Relaxed structures from a DFT study of one Pb atom on free-standing monolayer 1T-ZrS2 with one S vacancy in the upper face

They can include metastable forms and reference structures, such as a clean host or a free molecule. Learned potentials proposed many of the starting structures, and made any amorphous part.

A slab (PbS31Zr16), relaxed in r2SCAN+rVV10:
48
Lattice="14.7135 0 0 -7.3568 12.7423 0 0 0 17" pbc="T T F"
S 5.464 11.651 6.508
S 0.049 2.127 6.616
S 10.853 2.221 6.642
S 7.348 8.291 6.643
S -5.491 11.723 6.617
S 3.823 2.21 6.729
S 3.691 8.428 6.737
S 1.787 11.727 6.734
S -1.878 5.299 6.776
S 1.893 5.301 6.802
S -3.707 8.467 6.778
S -0.006 8.493 6.769
S -1.82 11.734 6.802
S 7.335 2.164 6.871
S 5.541 5.272 6.869
S 9.172 5.297 6.888
Zr 12.749 1.137 7.717
Zr 7.357 10.474 7.719
Zr 2.023 1.172 7.926
Zr 3.624 10.591 8.025
Zr -0.004 4.269 8.155
Zr -1.836 7.438 8.21
Zr 1.827 7.431 8.216
Zr -3.664 10.61 8.155
Zr -0.01 10.613 8.219
Zr 5.578 1.056 8.341
Zr 9.157 1.086 8.255
Zr 3.702 4.306 8.342
Zr 11.02 4.268 8.295
Zr 5.516 7.387 8.255
Zr 9.206 7.411 8.296
Zr 7.359 4.249 8.416
S 11.223 0.003 9.518
S 12.933 2.976 9.504
S 5.613 9.722 9.52
S 9.04 9.717 9.503
S 3.533 0.017 9.592
S 1.779 3.055 9.594
S 1.902 9.596 9.604
S -0.006 6.329 9.655
S -3.674 6.378 9.73
S 3.657 6.412 9.743
S -1.882 9.578 9.657
S 0.02 12.711 9.744
S 5.495 3.175 9.79
S 9.245 3.152 9.775
S 7.349 6.435 9.772
Pb 6.418 12.205 10.492

A slab (PbS31Zr16), relaxed in r2SCAN+rVV10:
48
Lattice="14.7135 0 0 -7.3568 12.7423 0 0 0 17" pbc="T T F"
S -0.003 2.156 6.502
S -5.542 11.603 6.632
S 5.536 11.604 6.635
S 3.862 2.205 6.685
S 10.848 2.206 6.686
S -1.933 5.3 6.759
S 1.927 5.302 6.76
S 7.353 8.305 6.789
S -3.73 8.422 6.821
S 3.725 8.424 6.823
S -0.002 8.484 6.802
S -1.827 11.698 6.811
S 1.824 11.697 6.81
S 7.354 2.131 6.914
S 5.563 5.282 6.923
S 9.147 5.282 6.926
Zr 1.961 1.106 7.727
Zr 12.749 1.105 7.729
Zr -0.004 4.302 8.012
Zr 7.354 10.404 7.964
Zr -1.832 7.435 8.236
Zr 1.829 7.434 8.237
Zr -3.662 10.59 8.182
Zr -0.002 10.606 8.243
Zr 3.658 10.591 8.187
Zr 5.541 1.045 8.335
Zr 9.169 1.045 8.335
Zr 3.715 4.247 8.293
Zr 10.994 4.246 8.297
Zr 5.486 7.37 8.396
Zr 9.224 7.37 8.394
Zr 7.354 4.211 8.465
S 3.443 0.039 9.539
S 11.265 0.04 9.541
S -1.726 2.998 9.521
S 1.723 2.997 9.521
S -0.002 6.274 9.63
S 5.601 9.667 9.63
S 9.111 9.666 9.626
S -1.877 9.564 9.682
S 1.872 9.564 9.682
S 5.446 3.146 9.816
S 9.265 3.146 9.819
S -3.63 6.349 9.76
S 3.626 6.348 9.76
S -0.002 12.708 9.759
S 7.356 6.386 9.856
Pb -0.002 1.024 10.498

A slab (PbS31Zr16), relaxed in r2SCAN+rVV10:
48
Lattice="14.7135 0 0 -7.3568 12.7423 0 0 0 17" pbc="T T F"
Pb -0.002 4.304 6.177
S 3.787 2.237 7.689
S 10.923 2.237 7.69
S 7.355 8.309 7.711
S 7.355 2.163 7.813
S -0.002 8.469 7.842
S -1.842 11.683 7.801
S 1.838 11.683 7.801
S -0.002 2.136 7.866
S -1.818 5.296 7.882
S 1.814 5.296 7.882
S 5.522 5.295 7.867
S 9.188 5.295 7.868
S -3.669 8.47 7.856
S 3.665 8.471 7.856
S -5.594 11.751 7.884
S 5.59 11.75 7.884
Zr 7.355 10.291 9.012
Zr 2.145 1.207 9.074
Zr 12.565 1.206 9.074
Zr -0.002 10.639 9.246
Zr 5.601 1.06 9.282
Zr 9.109 1.06 9.282
Zr 5.453 7.351 9.349
Zr 9.257 7.351 9.349
Zr -1.832 7.511 9.333
Zr 1.828 7.511 9.332
Zr -3.674 10.632 9.261
Zr 3.669 10.632 9.261
Zr 7.355 4.239 9.356
Zr 3.759 4.267 9.372
Zr 10.951 4.267 9.372
Zr -0.003 4.256 9.55
S 3.655 0.031 10.676
S 11.054 0.031 10.677
S -1.853 9.606 10.749
S 1.849 9.605 10.749
S 5.595 9.598 10.654
S 9.115 9.598 10.655
S 1.861 3.052 10.762
S 12.849 3.052 10.763
S 5.527 3.152 10.795
S 9.183 3.152 10.795
S -3.657 6.364 10.811
S -0.002 6.406 10.823
S 3.653 6.364 10.811
S 7.355 6.372 10.776
S -0.002 12.733 10.767

A slab (PbS31Zr16), relaxed in r2SCAN+rVV10:
48
Lattice="14.7135 0 0 -7.3568 12.7423 0 0 0 17" pbc="T T F"
Pb -0.002 0.001 6.161
S 3.804 2.198 7.756
S 10.903 2.2 7.754
S 7.354 8.349 7.755
S -0.002 8.496 7.824
S -0.002 2.023 7.917
S 7.353 2.154 7.894
S -1.848 5.298 7.857
S 1.844 5.297 7.858
S 5.54 5.296 7.894
S 9.168 5.296 7.894
S -3.694 8.497 7.858
S 3.69 8.497 7.857
S -5.606 11.732 7.915
S -1.849 11.692 7.858
S 1.844 11.694 7.857
S 5.602 11.732 7.916
Zr 2.165 1.251 9.176
Zr 12.543 1.253 9.174
Zr 7.355 10.242 9.175
Zr -0.002 4.374 9.348
Zr -1.845 7.432 9.257
Zr 1.84 7.432 9.256
Zr 0 10.624 9.258
Zr 3.568 10.557 9.348
Zr 5.613 1.064 9.374
Zr 9.096 1.066 9.373
Zr 7.355 4.248 9.414
Zr 3.728 4.331 9.374
Zr 10.982 4.331 9.373
Zr 5.468 7.349 9.374
Zr 9.241 7.349 9.374
Zr -3.57 10.556 9.35
S 3.616 0.002 10.729
S 11.093 0.003 10.727
S 1.808 3.134 10.728
S 12.9 3.134 10.726
S 5.547 9.61 10.727
S 9.162 9.609 10.728
S 5.505 3.18 10.826
S 9.204 3.181 10.826
S -3.64 6.396 10.839
S -0.003 6.396 10.769
S 3.636 6.395 10.839
S 7.354 6.385 10.826
S -1.819 9.546 10.77
S 1.817 9.545 10.769
S -0.001 12.697 10.839

A slab (PbS31Zr16), relaxed in r2SCAN+rVV10:
48
Lattice="14.7135 0 0 -7.3568 12.7423 0 0 0 17" pbc="T T F"
S -0.002 2.147 6.729
S 3.861 2.226 6.751
S 10.848 2.226 6.751
S -0.002 8.514 6.846
S -1.89 5.35 6.853
S 1.886 5.35 6.853
S -3.673 8.528 6.921
S 3.668 8.529 6.921
S -1.856 11.747 6.915
S 1.851 11.747 6.916
S 7.355 2.221 6.97
S 5.507 5.365 7
S 9.202 5.365 7
S -5.541 11.637 7.001
S 5.537 11.638 7.001
S 7.355 8.73 7.658
Zr 2.032 1.216 7.946
Zr 12.677 1.216 7.947
Zr -0.002 4.283 8.192
Zr -1.807 7.485 8.314
Zr 1.803 7.485 8.314
Zr -0.002 10.657 8.268
Zr 5.55 1.126 8.401
Zr 9.16 1.126 8.401
Zr 3.677 4.358 8.399
Zr 7.355 4.352 8.445
Zr 11.033 4.358 8.399
Zr -3.653 10.666 8.379
Zr 3.649 10.666 8.379
Zr 5.364 7.474 8.488
Zr 9.346 7.474 8.488
Pb 7.355 11.649 9.01
S -1.785 3.092 9.627
S 1.78 3.092 9.626
S 3.567 0.149 9.715
S 11.142 0.149 9.716
S -0.002 6.328 9.719
S 7.355 0.013 9.799
S 5.489 3.222 9.842
S 9.22 3.222 9.842
S -1.748 9.576 9.763
S 1.743 9.576 9.763
S -3.526 6.324 9.904
S 3.522 6.324 9.904
S 7.355 6.423 9.991
S -4.977 9.46 10.183
S 4.973 9.46 10.183
Zr 7.355 8.905 10.271

A slab (PbS31Zr16), relaxed in r2SCAN+rVV10:
48
Lattice="14.7135 0 0 -7.3568 12.7423 0 0 0 17" pbc="T T F"
S -5.448 11.729 6.527
S 5.432 11.731 6.525
S 7.351 8.228 6.593
S -0.006 2.136 6.686
S 3.82 2.215 6.762
S 10.885 2.213 6.763
S -1.889 5.295 6.836
S 1.878 5.298 6.838
S -3.696 8.445 6.791
S 3.687 8.449 6.796
S -0.006 8.497 6.812
S -1.788 11.766 6.796
S 1.781 11.766 6.796
S 5.536 5.256 6.907
S 9.169 5.254 6.906
S 7.352 2.145 6.967
Zr 7.346 10.474 7.542
Zr 1.975 1.148 7.903
Zr 12.73 1.144 7.906
Zr -3.632 10.621 8.079
Zr 3.617 10.621 8.086
Zr -0.007 4.259 8.223
Zr -1.843 7.429 8.253
Zr 1.829 7.429 8.252
Zr 5.519 7.387 8.262
Zr 9.184 7.387 8.259
Zr -0.007 10.594 8.266
Zr 5.549 1.06 8.387
Zr 9.158 1.059 8.388
Zr 3.688 4.283 8.382
Zr 11.015 4.28 8.381
Zr 7.352 4.238 8.466
S 5.685 9.754 9.456
S 9.017 9.753 9.452
S 1.779 3.018 9.622
S 12.925 3.018 9.623
S -3.88 12.713 9.579
S 3.863 12.715 9.58
S -0.007 6.343 9.689
S -1.919 9.594 9.663
S 1.901 9.593 9.665
S -3.695 6.419 9.761
S 3.68 6.42 9.761
S 7.351 6.452 9.769
S -0.008 12.703 9.808
S 5.479 3.159 9.858
S 9.222 3.159 9.86
Pb 7.367 11.773 10.475

A slab (PbS31Zr16), relaxed in r2SCAN+rVV10:
48
Lattice="14.7135 0 0 -7.3568 12.7423 0 0 0 17" pbc="T T F"
Pb 7.355 10.705 6.145
S 3.827 2.239 7.659
S 10.882 2.239 7.658
S -0.002 2.071 7.772
S 7.355 2.171 7.849
S -1.874 5.369 7.752
S 1.87 5.369 7.752
S 5.551 5.37 7.818
S 9.158 5.37 7.817
S -0.002 8.545 7.776
S 7.355 8.476 7.763
S -3.712 8.553 7.828
S 3.708 8.553 7.828
S -1.863 11.716 7.848
S 1.859 11.716 7.848
S -5.647 11.675 7.978
S 5.643 11.675 7.978
Zr 2.094 1.326 8.992
Zr 12.615 1.326 8.991
Zr -0.002 4.33 9.146
Zr -1.836 7.463 9.224
Zr 1.832 7.463 9.224
Zr -0.002 10.639 9.227
Zr 5.587 1.105 9.312
Zr 9.123 1.105 9.311
Zr 7.355 4.327 9.333
Zr 3.735 4.401 9.274
Zr 10.974 4.401 9.274
Zr -3.616 10.596 9.338
Zr 3.612 10.596 9.338
Zr 5.461 7.42 9.351
Zr 9.248 7.42 9.351
Zr 7.354 10.257 9.454
S 3.561 0.098 10.619
S 11.148 0.098 10.619
S -1.824 3.172 10.597
S 1.82 3.172 10.598
S 5.492 3.23 10.729
S 9.217 3.229 10.729
S -0.002 6.362 10.654
S -1.811 9.566 10.736
S 1.807 9.566 10.736
S 7.355 0.023 10.77
S -3.616 6.406 10.789
S 3.611 6.406 10.789
S 7.355 6.39 10.78
S -5.456 9.574 10.854
S 5.452 9.573 10.855
